Q: What does HSE06 give for interstitial Co (Co_{i}) in monoclinic hafnia in P2_1/c (net spin 2 μB at charge +1 and 1 μB at charge 0, in a metastable form at charge +1) (remark: such energies were too low in their lab check)?
A: The vertical optical transition energy for electron ionization at q = 0 is 2.51 eV.

Q: What does r2SCAN give for interstitial H next to interstitial O in InGaZnO4 in P2/m (with its cations ordered, net spin 1 μB at charge 0 and 0 μB at charge -1) (remark: one charge is never the lowest (negative U); such energies were too low in their lab check)?
A: The vertical optical transition energy for electron ionization at q = -1 is 1.71 eV, the vertical PL energy, valence band hole captured by the defect at q = -1 is 0.08 eV and the E_opt (vertical), hole photoionization to the valence band from charge 0 is 1.79 eV.

Q: What does HSE06 give for an O vacancy (V_{O}) in alpha-quartz silica (net spin 0 μB at charge 0 and 1 μB at charge -1) (remark: the same atoms are lower as another defect; such energies were too low in their lab check)?
A: The vertical optical transition energy for electron ionization at q = -1 is 2.00 eV and the vertical PL energy, valence band hole captured by the defect at q = -1 is 5.82 eV.

Task: estimate the HSE06 result for P on Si's site in beta-Si3N4 in P63/m (net spin 1 μB at charge -2 and 0 μB at charge -3) (remark: it has rearranged away from the named sites; one charge is never the lowest (negative U); such energies were too low in their lab check).
Answer: vertical optical transition energy for electron ionization at q = -3 2.43 eV and vertical PL energy, valence band hole captured by the defect at q = -3 3.34 eV